Computed values

1. A15 Nb$_{3}$Si, -0.5% [110] uniaxial strain: r2SCAN meta-GGA DOS within ~0.2 eV of E$_{F}$ 1.284 states/eV per atom, energy relative to the unstrained structure 0.215 meV per atom, applied uniaxial stress (σ > 0 for tension) -0.925 GPa
2. trigonal Zr3SSeTe4 [P3m1]: EV93 DOS within ~0.2 eV of E$_{F}$ 0.179 states/eV per atom
3. InGa intermetallic [Cmcm, #63]: DFT (PBEsol) DOS within ~0.2 eV of E$_{F}$ 0.414 states/eV per atom, average Fermi velocity 11.66 10⁵ m/s
4. C$_{2}$GeSi$_{3}$ [I$\bar{4}$m2, #119]: r2SCAN meta-GGA DOS within ~0.2 eV of E$_{F}$ 0.183 states/eV per atom, Drude ħω_p (rms average over x, y and z) 3.810 eV, ħω_p,ab 4.545 eV, intraband plasma energy for polarisation parallel to the c axis 1.497 eV, product of resistivity and electron mean free path, averaged over directions 22.69 10⁻¹⁶ Ω m², resistivity–mean free path product in the basal plane 16.08 10⁻¹⁶ Ω m²
5. Ti$_{4}$RhAu$_{3}$ intermetallic [I4/mmm, #139]: DFT (PBEsol) DOS within ~0.2 eV of E$_{F}$ 1.098 states/eV per atom, VRH shear modulus G 70.79 GPa, E$_{VRH}$ 187.4 GPa, elastic modulus C$_{11}$ 253.9 GPa, elastic modulus C$_{12}$ 124.2 GPa, elastic modulus C$_{13}$ 141.3 GPa
6. Au$_{2}$Sb (gold antimonide) [P6$_{3}$/mmc, #194]: DFT (PBEsol) DOS within ~0.2 eV of E$_{F}$ 0.343 states/eV per atom, Drude ħω_p (rms average over x, y and z) 6.640 eV, ħω_p,ab 6.976 eV, intraband plasma energy for polarisation parallel to the c axis 5.911 eV, product of resistivity and electron mean free path, averaged over directions 11.90 10⁻¹⁶ Ω m², resistivity–mean free path product in the basal plane 11.07 10⁻¹⁶ Ω m²
7. Ge$_{2}$O [P$\bar{3}$m1, #164]: r2SCAN meta-GGA DOS within ~0.2 eV of E$_{F}$ 0.319 states/eV per atom, average Fermi velocity 10.35 10⁵ m/s
8. PdAl$_{2}$ intermetallic [Fm$\bar{3}$m, #225]: r2SCAN meta-GGA DOS within ~0.2 eV of E$_{F}$ 0.365 states/eV per atom, average Fermi velocity 11.14 10⁵ m/s
9. Hf$_{3}$TiIn intermetallic [Imm2, #44], uniaxial ε_[100] = +3%, ε$_{⊥}$ = 0: TPSS DOS within ~0.2 eV of E$_{F}$ 1.034 states/eV per atom
10. SrCd$_{2}$SnSi (strontium cadmium tin silicide) [I4mm, #107]: DFT-LDA (remark: doubtful) DOS within ~0.2 eV of E$_{F}$ 0.359 states/eV per atom
11. BaAu$_{3}$Si (barium gold silicide) [I4mm, #107]: r2SCAN+D4 DOS within ~0.2 eV of E$_{F}$ 0.420 states/eV per atom
12. Ta$_{5}$Cu intermetallic [P4/mmm, #123]: r2SCAN meta-GGA DOS within ~0.2 eV of E$_{F}$ 1.012 states/eV per atom, Drude ħω_p (rms average over x, y and z) 5.650 eV, ħω_p,ab 6.383 eV, intraband plasma energy for polarisation parallel to the c axis 3.781 eV, product of resistivity and electron mean free path, averaged over directions 7.498 10⁻¹⁶ Ω m², resistivity–mean free path product in the basal plane 5.922 10⁻¹⁶ Ω m²
13. HfPt$_{2}$Se$_{3}$Te$_{3}$ [P3m1, #156]: rev-vdW-DF2 DOS within ~0.2 eV of E$_{F}$ 0.273 states/eV per atom
14. BaZnSi (barium zinc silicide) [P$\bar{6}$m2, #187]: r2SCAN meta-GGA DOS within ~0.2 eV of E$_{F}$ 0.418 states/eV per atom, average Fermi velocity 2.008 10⁵ m/s
15. As$_{2}$GeZn [R3m, #160]: r2SCAN+rVV10 DOS within ~0.2 eV of E$_{F}$ 0.131 states/eV per atom
16. GeSiSn [P$\bar{3}$m1, #164], +4.5% isotropic strain within the (0001) plane: HLE17 DOS within ~0.2 eV of E$_{F}$ 0.062 states/eV per atom